First-principles data

GeSSe (C2/m) | PET-OMat-S+D3(BJ) (machine-learned potential) | energy of formation -0.30 eV/atom
Pt2TaMg (P4/mmm) | RPA@r2SCAN | energy of formation -0.77 eV/atom